When Cs2InGaBr6 (Fm-3m) is calculated with r2SCAN, the volume is 35.5 Å³ per atom. We ran PBE on potassium hexahydridoaluminate (P2_1/c) and found that its volume is 15.6 Å³ per atom. We ran HSE06 on Sr3I6Br2 (C2/m) and found that its volume is 64.0 Å³ per atom. We ran r²SCAN+U on La2Ti3O9 (I4mm) and found that its volume is 13.3 Å³ per atom. We ran r²SCAN+U on NiMo2O7 (R-3) and found that its volume is 18.0 Å³ per atom. We ran r2SCAN on NbCrH7 (C2/c) and found that its volume is 9.3 Å³ per atom. When Cs2NaAlSb2 (Ibam) is calculated with PBE, the volume is 38.4 Å³ per atom. When LaNi2As2 (I4/mmm) is calculated with r2SCAN, the volume is 17.4 Å³ per atom.